Calculated properties

Crystal, System, Functional, Remark, Segregation energy from an interstitial site in bulk W (negative if bound) [eV]
B at the Σ11 (332)[1-10] symmetric tilt grain boundary in bcc W, "substituting for W 0.6 Å from the boundary plane, one solute atom per 0.94 nm²", DFT (r2SCAN), this method missed its lab check, -1.94